Computed values

In$_{4}$PAs$_{3}$ [Amm2, No. 38] by HSE -> calculated min. direct gap 0.593 eV
Zr3Ti3Si2P [P-62m] by PET-OMat-S (machine-learned potential) -> volume per atom 17 Å³/atom
Ti-Ta-Al compound Ti$_{2}$TaAl$_{3}$ [P2/m, No. 10] by GGA-PBEsol -> mean density of states in a window of roughly ±0.4 eV centred on E$_{F}$ 0.706 states/eV per atom
yttrium indium nitride Y$_{5}$InN$_{6}$ [P2/m, No. 10], biaxially strained by +2.4% in the (010) plane, cell otherwise fixed by r²SCAN (remark: without LO-TO splitting) -> highest-frequency Γ mode without LO–TO splitting 549 cm^-1
L12 TaCo$_{3}$ [Pm$\bar{3}$m, No. 221], +1.5% isotropic strain within the (001) plane by HSE -> lowest optical phonon frequency at Γ (imaginary shown as negative) 170.1 cm^-1
HfZrS3Te [Cm], -1.5% biaxial strain in the (100) plane by HSE06+D3(BJ) -> volume per atom 23 Å³/atom
silver gallium silicide AgGaSi$_{5}$ [P4/mmm, No. 123] by GGA-PBEsol -> volume per atom 16 Å³/atom
Al-V-W compound AlVW [P3m1, No. 156] by LAK -> volume per atom 15 Å³/atom
MgY2Al7 [P-4m2] by HISS (remark: doubtful) -> mean density of states in a window of roughly ±0.2 eV centred on E$_{F}$ 0.352 states/eV per atom
Nb-Ni-Cd compound NbNi$_{6}$Cd [P4/mmm, No. 123] by GGA-PBEsol -> bulk modulus K 201 GPa
Sr$_{4}$MgZnAl$_{2}$In$_{4}$ [P1, No. 1] by r²SCAN -> mean density of states in a window of roughly ±0.4 eV centred on E$_{F}$ 0.374 states/eV per atom, highest Γ-point phonon frequency of the simulation cell 245.2 cm^-1, excess enthalpy over a mechanical mixture of Cm Sr$_{2}$MgAlIn$_{2}$ and Cm Sr$_{2}$ZnAlIn$_{2}$ 3.151 meV per atom
Cd3HgZn2Te6 [Cm] by r²SCAN (remark: without LO-TO splitting) -> highest-frequency Γ mode without LO–TO splitting 176 cm^-1